First-principles data

Task: estimate the r2SCAN+D3(BJ)-ATM result for BaTiO₃(001) surface (#15) (11.9 Å thick layer).
Answer: ionization potential 5.8 eV

Task: estimate the DFT (r2SCAN) result for Cu substituting for Rh (site 1 of 2) in Rh3Co13 (P-6m2) (1 in 9).
Answer: density of states within about 0.4 eV of the Fermi level 0.819 states/eV per atom, spin polarisation near the Fermi level -65.01 %, net spin moment of the cell 80.36 μB and largest spin moment on one atom 2.057 μB

Q: What does DFT (r2SCAN) give for BeCu₂Br₄(100) surface (#121) (5.6 Å thick layer)?
A: The surface energy is 0.1 J/m².

Q: What does BLYP give for ScZrZn₂ (#123)?
A: The volume is 19 Å³ per atom.

Task: estimate the optB86b-vdW result for VMnRuCo (F-43m).
Answer: theoretical band gap 0.0 eV

Q: What does r2SCAN+SOC give for Ge4C (P-1)?
A: The density of states within about 0.4 eV of the Fermi level is 0.055 states/eV per atom.

Q: What does DFT-PBEsol give for a (100) film of CsRbCaCl4 (about 8 Å thick)?
A: The electron affinity is 1.4 eV.

Task: estimate the HSE03 result for Ag₃Zn₄Al₂ (#12).
Answer: density of states within about 0.4 eV of the Fermi level 0.274 states/eV per atom